[r2SCAN+rVV10] polar Pca2₁ HfO2 with anion-site C at 3.12% and charge-compensating O vacancies at 3.12% of the O sites, variable-cell relaxation to zero stress, Hf32C2O60 supercell: mean Bader charge of Hf = 2.66 e, mean Bader charge of O = -1.37 e, mean Bader charge of C = -1.48 e